{"formula": "Pd2AuIn2", "sg": "P4/mbm", "xc": "DFT-r2SCAN", "density of electronic states g(E) within roughly 0.2 eV on either side of the Fermi level [states/eV per atom]": 0.318}
{"formula": "Sc5Bi4Se", "case": "thin film exposing the (001) face, ~15 Å thick, indexed on the ordered crystal's axes", "xc": "DFT-HSE06", "density of electronic states g(E) within roughly 0.2 eV on either side of the Fermi level [states/eV per atom]": 0.190}